Computed values

We ran r²SCAN+rVV10 on C2/m Al2O3(100) on Fm-3m Al(100) (remark: this method missed its lab check) and found that its film-normal component of the film material's bulk static dielectric tensor is 8.03 and its bulk ε_∞ of the film material along the surface normal is 3.01. We ran r²SCAN+rVV10 on a hexagonal AlN(112̄0)/face-centered cubic Pd(111) stack (remark: this method missed its lab check) and found that its film-normal component of the film material's bulk static dielectric tensor is 7.74 and its bulk ε_∞ of the film material along the surface normal is 4.19. When a trigonal La₂O₃(0001)/fcc Ni(111) stack is calculated with r²SCAN+rVV10 (remark: this method missed its lab check), the film-normal component of the film material's bulk static dielectric tensor is 24.9 and the bulk ε_∞ of the film material along the surface normal is 4.42. We ran r²SCAN+rVV10 on a zircon-type HfSiO₄(101)/face-centered cubic Rh(100) stack (remark: this method missed its lab check) and found that its film-normal component of the film material's bulk static dielectric tensor is 11.4 and its bulk ε_∞ of the film material along the surface normal is 3.77. We ran r²SCAN+rVV10 on an antiferroelectric PbZrO₃(001) (distorted by relaxation)/cubic RuAl(100) stack (remark: this method missed its lab check) and found that its film-normal component of the film material's bulk static dielectric tensor is 89.1 and its bulk ε_∞ of the film material along the surface normal is 5.72. When a zinc-blende BN(110)/face-centered cubic Au(110) stack is calculated with r²SCAN+rVV10 (remark: this method missed its lab check), the film-normal component of the film material's bulk static dielectric tensor is 6.94 and the bulk ε_∞ of the film material along the surface normal is 4.47. When a cubic HfO₂(110) (distorted by relaxation)/rutile-type IrO₂(100) stack is calculated with r²SCAN+rVV10 (remark: this method missed its lab check), the film-normal component of the film material's bulk static dielectric tensor is 31.9 and the bulk ε_∞ of the film material along the surface normal is 4.93. We ran r²SCAN+rVV10 on P4/nmm LaOBr(001) on Im-3m W(100) (remark: this method missed its lab check) and found that its film-normal component of the film material's bulk static dielectric tensor is 11.1 and its bulk ε_∞ of the film material along the surface normal is 4.27. When a tetragonal LaOCl(001)/hexagonal WN(101̄0) stack is calculated with r²SCAN+rVV10 (remark: this method missed its lab check), the film-normal component of the film material's bulk static dielectric tensor is 10.5 and the bulk ε_∞ of the film material along the surface normal is 3.95. When Pm-3m LaAlO3(110), distorted by relaxation, on Im-3m Mo(110) is calculated with r²SCAN+rVV10 (remark: this method missed its lab check), the film-normal component of the film material's bulk static dielectric tensor is 29.5 and the bulk ε_∞ of the film material along the surface normal is 4.48. We ran r²SCAN+rVV10 on C2/c Nb2O5(100) on P42/mnm MoO2(101) (remark: this method missed its lab check) and found that its film-normal component of the film material's bulk static dielectric tensor is 39.3 and its bulk ε_∞ of the film material along the surface normal is 5.78. We ran r²SCAN+rVV10 on a zinc-blende BN(110)/1L SnS₂ stack (remark: this method missed its lab check) and found that its film-normal component of the film material's bulk static dielectric tensor is 6.94 and its bulk ε_∞ of the film material along the surface normal is 4.47. When a cubic LaAlO₃(110) (distorted by relaxation)/body-centered cubic W(110) stack is calculated with r²SCAN+rVV10 (remark: this method missed its lab check), the film-normal component of the film material's bulk static dielectric tensor is 29.5 and the bulk ε_∞ of the film material along the surface normal is 4.48. When P4/nmm LaOCl(001) on P63/mmc Ti(10-10) is calculated with r²SCAN+rVV10 (remark: this method missed its lab check), the film-normal component of the film material's bulk static dielectric tensor is 10.5 and the bulk ε_∞ of the film material along the surface normal is 3.95. We ran r²SCAN+rVV10 on Pnma SrZrO3(010) on Fm-3m Pt(100) (remark: this method missed its lab check) and found that its film-normal component of the film material's bulk static dielectric tensor is 36.0 and its bulk ε_∞ of the film material along the surface normal is 4.25. We ran r²SCAN+rVV10 on an orthorhombic CaZrO₃(010)/3C-Ag(100) stack (remark: this method missed its lab check) and found that its film-normal component of the film material's bulk static dielectric tensor is 49.4 and its bulk ε_∞ of the film material along the surface normal is 4.23.